DFT results

Calculations on beta-yttrium trialuminide (R3̄m) with r²SCAN yield an average DOS within approximately ±0.4 eV of the Fermi level of 0.319 states/eV per atom.
With HSE06, we obtain for Mn₄Ce₄SiGe₃ (I4mm) (at 20 GPa) an average DOS within approximately ±0.4 eV of the Fermi level of 0.647 states/eV per atom.
With LDA, we obtain for Mn2Ge (I4/mmm) an average DOS within approximately ±0.4 eV of the Fermi level of 1.199 states/eV per atom, a spin polarization around the Fermi energy of 2.98 % and a max. atomic spin moment m_s of 1.824 Bohr magnetons.
With N12, we obtain for Hf₆CdAg₅ intermetallic (Cmm2) an average DOS within approximately ±0.4 eV of the Fermi level of 0.494 states/eV per atom.
Calculations on Ga2AlN2As (P3m1) (at 6 GPa) with LDA yield an average DOS within approximately ±0.4 eV of the Fermi level of 0.136 states/eV per atom.
Calculations on Ga₃In₃NAs₅ (Pmm2) with PBEsol yield an average DOS within approximately ±0.4 eV of the Fermi level of 0.073 states/eV per atom.
With OFR2, we obtain for Au₄InPd₇ intermetallic (P4̄3m) an average DOS within approximately ±0.4 eV of the Fermi level of 1.184 states/eV per atom.
With LDA+SOC, we obtain for Mn₃PtAs (manganese platinum arsenide) (P4̄m2) an average DOS within approximately ±0.4 eV of the Fermi level of 0.972 states/eV per atom, a max. atomic spin moment m_s of 2.911 Bohr magnetons and a maximum absolute local orbital moment of 0.032 Bohr magnetons.
With AM05, we obtain for Ti2SiGe (Pm) an average DOS within approximately ±0.4 eV of the Fermi level of 0.495 states/eV per atom.
Calculations on ScTaGa intermetallic (P4/nmm) with SCAN yield an average DOS within approximately ±0.4 eV of the Fermi level of 0.634 states/eV per atom.
With LDA, we obtain for TaAu intermetallic (Pm3̄m) (1:1 superlattice) an average DOS within approximately ±0.4 eV of the Fermi level of 1.178 states/eV per atom.
Calculations on ZrTaC₂ (zirconium tantalum carbide) (P4mm) with PBEsol yield an average DOS within approximately ±0.4 eV of the Fermi level of 0.275 states/eV per atom.
With r²SCAN, we obtain for Ga₃N₂As (P3m1) (biaxially strained by +1% in the (101̄0) plane) an average DOS within approximately ±0.4 eV of the Fermi level of 0.086 states/eV per atom, an E_strain of 2.348 meV/atom and an average in-plane normal stress (+ tensile, − compressive) of 2.414 GPa.
Calculations on YLu3Zr2P6 (Amm2) with rev-vdW-DF2 yield an average DOS within approximately ±0.4 eV of the Fermi level of 0.271 states/eV per atom.
With PBEsol, we obtain for BaRu₂O₆ (barium ruthenium oxide) (P3̄1m) an average DOS within approximately ±0.4 eV of the Fermi level of 0.580 states/eV per atom.
With LDA, we obtain for Ta₅Mo intermetallic (Cmmm) an average DOS within approximately ±0.4 eV of the Fermi level of 1.180 states/eV per atom.
Calculations on Ca₂Cu₂AsBi (Amm2) with r²SCAN yield an average DOS within approximately ±0.4 eV of the Fermi level of 0.219 states/eV per atom and a largest normal-mode wavenumber at the simulation cell's Brillouin-zone center of 225.2 cm-1.
Calculations on B₅Al₂P₄As₃ (R3m) with PBEsol yield an average DOS within approximately ±0.4 eV of the Fermi level of 0.121 states/eV per atom, a shear modulus (VRH average) of 60.41 GPa, a modulus of elasticity (Hill average) of 153.8 GPa, a C11 of 194.1 GPa, a C12 of 31.04 GPa and a C13 of 81.41 GPa.
With r²SCAN+D3(BJ)-ATM+SOC, we obtain for Ta₃W₆Nb₂Mo intermetallic (Immm) an average DOS within approximately ±0.4 eV of the Fermi level of 0.583 states/eV per atom and a ΔE_mix vs. Immm TaW₂Mo and Immm TaW₂Nb of -5.953 meV/atom.
Calculations on ScMnNiRh (Pmmm) with revTPSS yield an average DOS within approximately ±0.4 eV of the Fermi level of 0.426 states/eV per atom, a spin polarization around the Fermi energy of -21.34 % and a max. atomic spin moment m_s of 3.706 Bohr magnetons.
Calculations on Ta2NbN3 (P63/mmc) with LDA yield an average DOS within approximately ±0.4 eV of the Fermi level of 0.266 states/eV per atom.
Calculations on LaScAu2Ga2 (C2/m) with HSE06 yield an average DOS within approximately ±0.4 eV of the Fermi level of 0.371 states/eV per atom.
Calculations on In3GaNP2As (Pm) with PBEsol yield an average DOS within approximately ±0.4 eV of the Fermi level of 0.047 states/eV per atom, a largest normal-mode wavenumber at the simulation cell's Brillouin-zone center of 531.0 cm-1 and a ΔE_mix vs. Pmm2 In₄NP₂As and Pmm2 Ga₄NP₂As of 0.268 meV/atom.
With BEEF-vdW, we obtain for Sn₄AuAgNi₄Pd₂ (Immm) an average DOS within approximately ±0.4 eV of the Fermi level of 0.563 states/eV per atom and a ΔE_mix vs. Cmmm PdNi₂AgSn₂ and Cmmm PdNi₂AuSn₂ of 0.221 meV/atom.
With PBEsol, we obtain for AgBiS (silver bismuth sulfide) (Pnma) (using the AgSbS cell parameters) an average DOS within approximately ±0.4 eV of the Fermi level of 0.135 states/eV per atom.
With r²SCAN, we obtain for Zr₂HfNbSe₈ (zirconium hafnium niobium selenide) (C2/m) ((100)-plane biaxial strain: +2%, cell clamped out of plane) an average DOS within approximately ±0.4 eV of the Fermi level of 0.362 states/eV per atom.
Calculations on VP (P-6m2) with PBEsol yield an average DOS within approximately ±0.4 eV of the Fermi level of 0.440 states/eV per atom, a directionally averaged bare plasma frequency of 2.447 eV, a Drude plasma frequency for light polarized in the basal plane of 1.948 eV, a Drude plasma frequency for light polarized along c of 3.221 eV, a product of resistivity and electron mean free path, averaged over directions of 28.36 10⁻¹⁶ Ω m² and a bulk resistivity × MFP, basal plane of 37.81 10⁻¹⁶ Ω m².
With HISS, we obtain for Ti₂GeSi₃ (P4/nmm) an average DOS within approximately ±0.4 eV of the Fermi level of 0.525 states/eV per atom.
Calculations on Hf5TiS6 (P-62m) (+2% biaxial strain in the (0001) plane) with LDA yield an average DOS within approximately ±0.4 eV of the Fermi level of 0.174 states/eV per atom, an E_strain of 10.43 meV/atom and an average in-plane normal stress (+ tensile, − compressive) of 5.298 GPa.
With PBEsol, we obtain for Mg₃Hf₄Zr₂ intermetallic (P1̄) an average DOS within approximately ±0.4 eV of the Fermi level of 0.739 states/eV per atom, a shear modulus (VRH average) of 49.12 GPa, a modulus of elasticity (Hill average) of 121.8 GPa, a largest normal-mode wavenumber at the simulation cell's Brillouin-zone center of 243.9 cm-1, a ΔE_mix vs. R3̄m MgZr₂ and R3̄m MgHf₂ of 1.982 meV/atom and a Poisson's ratio (Voigt–Reuss–Hill average) of 0.240.
With rev-vdW-DF2, we obtain for TaRh₂ intermetallic (P1̄) an average DOS within approximately ±0.4 eV of the Fermi level of 0.626 states/eV per atom.
Calculations on SrAgF4 (I4/mcm) with r²SCAN+D3(BJ) yield an average DOS within approximately ±0.4 eV of the Fermi level of 0.452 states/eV per atom.